Simulation summary

At the r2SCAN on r2SCAN+rVV10 geometries level, intact adsorbed BuNH2 on dehydrated amorphous SiO₂ surface exposing strained silicon atoms and bearing 1.4 free OH groups per square nanometer (coverage 0.69 per nm²) (remark: one small patch, and a learned potential made the glass; the surface is metastable, as it has a lower form) shows an adsorption-induced vacuum level shift ΔE_vac (relative to the surface without adsorbate) of -1.04 eV.

According to r2SCAN on r2SCAN+rVV10 geometries, reacted AlMe3 (split into C2H6Al (on F) and CH3 (on Al)) on non-crystalline Al₂O₃ carrying 7.2 fluorine atoms per nm² of surface (coverage 0.90 per nm²) (remark: one small patch, and a learned potential made the glass; the surface is metastable, as it has a lower form; other products may be lower) has an adsorption-induced vacuum level shift ΔE_vac (relative to the surface without adsorbate) of -0.95 eV.